Simulation summary

## moissanite-6H (silicon carbide), initial space group P63mc, form 2
MACE-MPA-0 (machine-learned potential) results
enthalpy of formation: -0.28 eV/atom
expt.: formation enthalpy -65.2 kJ/mol (6H, 298 K)

## EuPbS₂ [#166], ε_biax = -3% in the (0001) plane
SevenNet-l3i5 (machine-learned potential) results
total energy per atom referenced to zero strain: 11.59 meV/atom
⟨σ∥⟩ (tension positive): -2.383 GPa